Computed values

Task: estimate the DFT-PBEsol result for BMg₂Pt₂ (space group P4/mbm) (wavelength: 633, thickness: 10).
Answer: C* (CIE L*C*h) 5, planar-surface αs 41 %, daylight transmittance at a film thickness of 10 nm 41 %, width of the photon-energy range with indefinite permittivity 0.00 eV and ΔR between polarizations at 633 nm 42 points

Q: What does DFT-r2SCAN give for Al₂Th (space group P6₃/mmc) (wavelength: 200, thickness: 10)?
A: The C* (CIE L*C*h) is 0.00, the planar-surface αs is 29 %, the daylight transmittance at a film thickness of 10 nm is 12 %, the width of the photon-energy range with indefinite permittivity is 0.00 eV and the ΔR between polarizations at 200 nm is 6 points.

Task: estimate the r2SCAN+rVV10 result for IIn₂La₂ (space group P6₃/mmc) (wavelength: 633, thickness: 10).
Answer: C* (CIE L*C*h) 3, planar-surface αs 54 %, daylight transmittance at a film thickness of 10 nm 31 %, width of the photon-energy range with indefinite permittivity 0.00 eV and ΔR between polarizations at 633 nm 8 points

Task: estimate the DFT-PBEsol result for Zr2Pd (space group I4/mcm) (wavelength: 633, thickness: 10).
Answer: C* (CIE L*C*h) 6, planar-surface αs 34 %, daylight transmittance at a film thickness of 10 nm 23 %, width of the photon-energy range with indefinite permittivity 0.00 eV, ΔR between polarizations at 633 nm 6 points and ⟨σ_abs⟩/V over the 400–700 nm band for a small sphere in H₂O 15.6 μm² per μm³

Task: estimate the r2SCAN+rVV10 result for Cl₂Ru₆Sc₇ (space group I4/mmm) (wavelength: 633, thickness: 10).
Answer: C* (CIE L*C*h) 3, planar-surface αs 46 %, daylight transmittance at a film thickness of 10 nm 39 %, width of the photon-energy range with indefinite permittivity 0.50 eV and ΔR between polarizations at 633 nm 14 points

Q: What does DFT-PBEsol give for Al₂MgZn (space group Cmcm) (wavelength: 532, thickness: 10)?
A: The C* (CIE L*C*h) is 2, the planar-surface αs is 20 %, the daylight transmittance at a film thickness of 10 nm is 8 %, the width of the photon-energy range with indefinite permittivity is 0.00 eV and the ΔR between polarizations at 532 nm is 4 points.

Q: What does DFT-PBE give for AlCdSr (space group Imma) (wavelength: 300, thickness: 10)?
A: The C* (CIE L*C*h) is 10, the planar-surface αs is 30 %, the daylight transmittance at a film thickness of 10 nm is 35 %, the width of the photon-energy range with indefinite permittivity is 0.00 eV and the ΔR between polarizations at 300 nm is 8 points.

Task: estimate the DFT-PBE result for KPd₂Si₂ (space group I4/mmm) (wavelength: 633, thickness: 10).
Answer: C* (CIE L*C*h) 13, planar-surface αs 37 %, luminous transmittance T_lum at a film thickness of 10 nm 46 % and width of the photon-energy range with indefinite permittivity 0.00 eV

Task: estimate the DFT-PBE result for CaIn₃Pd₄ (space group Im3̄m) (wavelength: 633, thickness: 10).
Answer: C* (CIE L*C*h) 8, planar-surface αs 33 %, daylight transmittance at a film thickness of 10 nm 40 %, width of the photon-energy range with indefinite permittivity 0.00 eV and ΔR between polarizations at 633 nm 0 points

Q: What does DFT-PBEsol give for CaMg2Si3 (space group P6/mmm) (wavelength: 250, thickness: 10)?
A: The C* (CIE L*C*h) is 7, the planar-surface αs is 30 %, the luminous transmittance T_lum at a film thickness of 10 nm is 26 % and the width of the photon-energy range with indefinite permittivity is 0.00 eV.

Task: estimate the DFT-r2SCAN result for Bi₂Po₂S₃Ti₂ (space group P6̄m2) (wavelength: 633, thickness: 10).
Answer: C* (CIE L*C*h) 15, planar-surface αs 28 %, daylight transmittance at a film thickness of 10 nm 42 %, width of the photon-energy range with indefinite permittivity 0.19 eV and ΔR between polarizations at 633 nm 44 points

Q: What does DFT-PBE give for CaY2Sn2 (space group P4/mbm) (wavelength: 300, thickness: 10)?
A: The C* (CIE L*C*h) is 3, the planar-surface αs is 50 %, the luminous transmittance T_lum at a film thickness of 10 nm is 28 % and the width of the photon-energy range with indefinite permittivity is 0.00 eV.

Q: What does DFT-PBE give for Au₃Ba₂K (space group P3̄m1) (wavelength: 633, thickness: 10)?
A: The C* (CIE L*C*h) is 28, the planar-surface αs is 52 %, the luminous transmittance T_lum at a film thickness of 10 nm is 74 % and the width of the photon-energy range with indefinite permittivity is 0.00 eV.

Task: estimate the DFT-PBEsol result for zirconium diantimonide (space group P4/nmm) (wavelength: 633, thickness: 10).
Answer: C* (CIE L*C*h) 4, planar-surface αs 44 %, luminous transmittance T_lum at a film thickness of 10 nm 15 % and width of the photon-energy range with indefinite permittivity 0.00 eV

Task: estimate the DFT-PBEsol result for nickel diarsenide (space group Fm3̄m) (wavelength: 633, thickness: 10).
Answer: C* (CIE L*C*h) 10, planar-surface αs 33 %, daylight transmittance at a film thickness of 10 nm 12 %, width of the photon-energy range with indefinite permittivity 0.00 eV, ΔR between polarizations at 633 nm 0 points and ⟨σ_abs⟩/V over the 400–700 nm band for a small sphere in H₂O 11.8 μm² per μm³

Task: estimate the DFT-PBEsol result for CaGaZn (space group Imm2) (wavelength: 633, thickness: 10).
Answer: C* (CIE L*C*h) 6, planar-surface αs 38 %, luminous transmittance T_lum at a film thickness of 10 nm 23 % and width of the photon-energy range with indefinite permittivity 0.00 eV